First-principles data

Q: What does EV93 give for the (101) face of Mn3B2 (P4/mbm) (7.7 Å thick)?
A: The magnetic moment is 0.91 μB per atom.

Task: estimate the r2SCAN result for the (110) surface of CoCu3Al4 (P4/mmm) (10.3 Å film).
Answer: magnetic moment 0.08 μB per atom

Task: estimate the PBEsol result for RbCo2Se2 (I4/mmm).
Answer: magnetic moment 0.35 μB per atom

Q: What does SOGGA give for the (11-20) surface of Cr2HfVN4 (R3m) (7.6 Å film)?
A: The magnetic moment is 0.72 μB per atom.

Q: What does PBEsol+SOC give for the (10-11) face of cobalt (P6/mmm) (9.8 Å thick)?
A: The magnetic moment is 1.69 μB per atom.

Task: estimate the PBEsol result for the (100) face of MnFe3Co (Imm2) (3.6 Å thick) (remark: doubtful).
Answer: magnetic moment 2.16 μB per atom

Q: What does HISS give for the (101) surface of La3Cr2N6 (I4/mmm) (7.5 Å film) (remark: doubtful)?
A: The magnetic moment is 0.27 μB per atom.

Q: What does r2SCAN give for the (010) face of MnBiS2Cl (Pnma) (7.7 Å thick) (remark: not the ground state)?
A: The magnetic moment is 1.00 μB per atom.

Q: What does N12 give for Fe3Ni5 (R3m)?
A: The magnetic moment is 1.26 μB per atom.

Q: What does LDA give for the (10-11) surface of TiNi6Ge6 (P6/mmm) (7.5 Å film)?
A: The magnetic moment is 0.00 μB per atom.

Q: What does PBEsol give for the (010) face of WVO4 (Pbcn) (16.6 Å thick) (remark: not the ground state)?
A: The magnetic moment is 0.29 μB per atom.

Task: estimate the AM05 result for the (100) face of RhCo2 (P4/nmm) (5.2 Å thick).
Answer: magnetic moment 1.39 μB per atom